MoCu2Al (space group F-43m) by PBEsol → elastic modulus C$_{12}$ 154.1 GPa, elastic modulus C$_{44}$ 75.81 GPa, largest atomic spin magnetic moment 0.704 μB, isotropically averaged Drude plasma energy 3.869 eV, (ρλ)_avg over directions 9.253 10⁻¹⁶ Ω m², Poisson's ratio from the Hill-averaged bulk and shear moduli 0.393